Simulation summary

RPBE gives a ($\bar{1}$11)-oriented triclinic Ga$_{27}$As$_{25}$N$_2$ surface [P1] a CO adsorption energy using the revised PBE functional of Hammer, Hansen and Nørskov of -0.11 eV.

DD-r2SCANH with spin-orbit coupling predicts that Na2AgAlP2 [Cmce] has an excess of the smallest direct bandgap over the fundamental bandgap at the DD-r2SCANH level of 0.00 eV.

DFT (r2SCAN) gives a (100)-oriented cubic AuTi$_3$O surface [Pm$\bar{3}$m] an energy of fluorine adsorption with the regularized-restored SCAN (r²SCAN) functional of -2.679 eV.

a fit to the RPA's screening (on r2SCAN's bands) predicts that triclinic BiTaO$_4$ (bismuth orthotantalate) [P$\bar{1}$] has a screening wave vector of 1.35 Å⁻¹.